crystal & theory & remark & electron barrier height [eV] & hole barrier height [eV] \\
\hline
Si covered by a-Si2Ta2O9 & r2SCAN with hybrid band edges & a learned potential made the glass; this method failed its lab check & 0.954 & 4.686 \\